Q: What does r2SCAN+rVV10 shifted to the HSE06 gap give for C10H4F4O2 in P-1?
A: The long-wavelength limit of the optical refractive index n$_{∞}$ is 1.66, the high-frequency dielectric constant ε$_{∞}$ is 2.74, the n(589 nm) is 1.68, the long-wavelength birefringence is 0.192, the birefringence Δn at 589 nm is 0.214 and the Abbe value is 33.

When SnRhLa (ZrNiAl type, P-62m) is measured, the band gap is 0 eV (a metal, no gap).
Q: What does DFT-r2SCAN give for SnRhLa in C2/m?
A: The computed electronic band gap E$_{g}$ with SOC included is 0.00 eV.

Q: What does DFT-r2SCAN give for Ca2Rh3O8 in C2/m?
A: The energy separation to the next valence band of the same spin is 0.01 eV.

Q: What does DFT-r2SCAN give for AlPd$_{2}$ScSr in I$\bar{4}$m2?
A: The imaginary part of the dielectric constant due to interband transitions at 0.5 eV is 68, the imaginary part of the dielectric constant due to interband transitions at 0.75 eV is 24, the imaginary part of the dielectric constant due to interband transitions at 1 eV is 23, the imaginary part of the dielectric constant due to interband transitions at 1.25 eV is 23, the imaginary part of the dielectric constant due to interband transitions at 1.5 eV is 16 and the imaginary part of the dielectric constant due to interband transitions at 2 eV is 14.

Task: estimate the DFT-r2SCAN result for CoFe$_{3}$ in Cmcm.
Answer: computed E$_{gap}$ 0.00 eV

Q: What does DFT-r2SCAN give for GaIn$_{2}$ in I4/mcm?
A: The mean atomic volume is 23.8 Å³ per atom.

Task: estimate the DFT-HSE06 result for Cu$_{2}$V$_{3}$WP$_{6}$O$_{24}$ in P1.
Answer: computed spin-resolved band gap (one channel) 4.42 eV

Q: What does r2SCAN+U give for Mn$_{3}$K$_{4}$F$_{12}$ in I4$_{1}$/amd?
A: The m$_{e}$* in the ab plane is 15 mₑ and the electron effective mass along c is 9.1 mₑ.

Task: estimate the DFT-r2SCAN result for Ga$_{4}$Pd$_{2}$Mg$_{3}$ in C2/m.
Answer: Re(ε) at 633 nm -9.5 and optical dielectric constant (imaginary part, 633 nm) 25

Task: estimate the DFT-r2SCAN result for Mo$_{2}$AsP$_{3}$ in Cm.
Answer: color coordinate L* 75, a* (CIELAB colour) 0.00, colour coordinate b* 0.00 and chroma in the CIE L*a*b* colour space 0.00

Task: estimate the r2SCAN+rVV10 result for AlP$_{3}$N$_{3}$HBr$_{4}$Cl$_{6}$ in P$\bar{1}$.
Answer: ⟨V$_{Bader}$⟩(Al) 5.3 Å3, ⟨V$_{Bader}$⟩(P) 4.5 Å3, ⟨V$_{Bader}$⟩(N) 17.8 Å3, ⟨V$_{Bader}$⟩(H) 2.8 Å3, ⟨V$_{Bader}$⟩(Br) 42.4 Å3 and ⟨V$_{Bader}$⟩(Cl) 31.5 Å3

Task: estimate the DFT-r2SCAN result for Sr3MgCu3 in Cmcm.
Answer: PDOS(E$_{F}$) of strontium 4d orbitals per eV per atom of Sr 0.58 and PDOS(E$_{F}$) of copper 3d orbitals per eV per atom of Cu 0.051

Q: What does r2SCAN+U give for PuRb$_{2}$Cl$_{5}$ in Pnma?
A: The formation energy from the elements is -2.41 eV per atom.

Q: What does r2SCAN+rVV10 give for C12H8O4Pb in C2/c?
A: The shear modulus G is 9.6 GPa, the tensile modulus is 25.1 GPa, the Poisson ratio (ν) is 0.31, the theoretical density is 2.74 g/cm^3, the bulk modulus −V(∂P/∂V) is 18.6 GPa and the A^U is 3.9.

Task: estimate the DFT-r2SCAN result for TcMg$_{2}$LiN$_{4}$ in Pmn2$_{1}$.
Answer: computed E$_{gap}$ 2.45 eV

Task: estimate the DFT-r2SCAN result for In3AlF6 in Fm-3m.
Answer: ⟨V$_{Bader}$⟩(In) 26.6 Å3, ⟨V$_{Bader}$⟩(Al) 3.0 Å3 and ⟨V$_{Bader}$⟩(F) 14.4 Å3